First-principles data

HISS predicts that HfGaAl2 (Fmmm, #69) has a calculated energy gap of 0.0 eV. HSE12s+SOC gives Ti4In3 (P6/mmm) (remark: without LO-TO splitting) a highest Γ-point phonon frequency of 284 cm⁻¹. DFT (PBEsol) predicts that MgYNO (P4/mmm) has a volume of 13 A^3/atom. PET-MAD-S 1.6 (machine-learned potential) predicts that Be2Zn3Se4Te (R3m, #160) (remark: without LO-TO splitting) has a highest Γ-point phonon frequency of 533 cm⁻¹.